Simulation summary

According to HISS, a vacancy on the Ga site near the interface of SiO$_2$ on both polar surfaces of Al$_{0.25}$Ga$_{0.75}$N (site 5.8 Å inside Al$_{0.25}$Ga$_{0.75}$N from interface 1, where the metal face (0001) of Al$_{0.25}$Ga$_{0.75}$N meets SiO$_2$, with 4 N nearest neighbours) (remark: one site in one model; a metastable level in HSE06; the defect moves or rebonds away from this site; includes a wider rearrangement of the stack; not converged with the cell's size; an unsure charge correction; the same calculation in HSE06 missed its lab check) has an E$_t$ − E$_v$ (+3/+2), Al$_{0.25}$Ga$_{0.75}$N of 1.73 eV.